When the Ti-Ni-Pt compound TiNi2Pt2 (C2/m, monoclinic) is calculated with r²SCAN+rVV10, the DOS near EF (about ±0.4 eV) is 1.163 states/eV per atom and the E_mix (ref. TiNi4 and TiPt4, both I4/m) is -66.89 meV per atom.
When Cu2InGaSe2S2 (Fmm2, orthorhombic) ([010] axis strained uniaxially by -2.25%) is calculated with PBEsol, the E_strained − E_unstrained is 3.196 meV per atom and the uniaxial tensile stress (negative in compression) is -2.156 GPa.
We ran PBEsol on calcium yttrium tin carbide (CaY2SnC) (P4/mmm, tetragonal) (remark: doubtful) and found that its resistivity ρ at 300 K is 48.5 μΩ-cm.
We ran PBEsol on lithium gallium germanide (LiGa2Ge) (P4/mmm, tetragonal) and found that its formation enthalpy is -0.16 eV per atom.
When CaF2-type platinum dialuminide ([111] axis strained uniaxially by +2.4%) is calculated with rev-vdW-DF2 (remark: without LO-TO splitting), the highest optical phonon frequency at Γ is 287 cm⁻¹.
When tungsten titanium silicide (WTiSi2) (P4mm, tetragonal) (in the WMoSi2 lattice) is calculated with r2SCAN, the DOS near EF (about ±0.2 eV) is 0.447 states/eV per atom, the average Fermi velocity is 5.322 10⁵ m/s, the direction-averaged ωp is 5.120 eV, the in-plane Drude plasma frequency is 5.858 eV, the c-axis Drude plasma frequency is 3.168 eV and the direction-averaged ρλ is 10.96 10⁻¹⁶ Ω m².
When Ti2NiAu (P4mm) is calculated with MACE-MPA-0 (machine-learned potential), the formation enthalpy is -0.39 eV per atom.
When ordered Hf0.5Ti0.5Ru (Fm-3m, cubic) (under biaxial strain of -1.2% in the (001) plane) is calculated with r2SCAN, the mass density is 11.55 g cm⁻³, the average nearest-neighbor distance is 2.715 angstrom, the min. Hf–1NN distance is 2.715 angstrom, the longest Hf–neighbour distance in the first coordination sphere is 2.715 angstrom and the perpendicular strain ε⊥ along the (001) normal is 0.678 %.
Measurements on Ni3Al (Pm-3m) find a band gap of 0 eV (Cu3Au type, a metal, no gap). When L12 trinickel aluminide is calculated with HSE06, the theoretical E_gap is 0.00 eV.
We ran SevenNet-l3i5 (machine-learned potential) on Ga2AlPAs2 (P3m1, trigonal) and found that its lowest q = 0 optical phonon frequency ν_opt (minus sign if imaginary) is 58.89 cm⁻¹.
When the Mg-Sc-Pt-Cu compound MgScPtCu (F-43m, cubic) is calculated with r2SCAN, the resistivity ρ at 300 K is 12.8 μΩ-cm.
We ran QSGW on cesium lithium arsenide (CsLi2As) (R-3m, rhombohedral) and found that its theoretical lowest direct bandgap is 1.941 eV.